Ag2BaSiSe2Te2 (C2), Va_Si (q = 0) center, supercell of 32 atoms by r2SCAN -> mean outward shift of the defect site's first shell of neighbours -0.333 Å, largest shift of a host atom 1.249 Å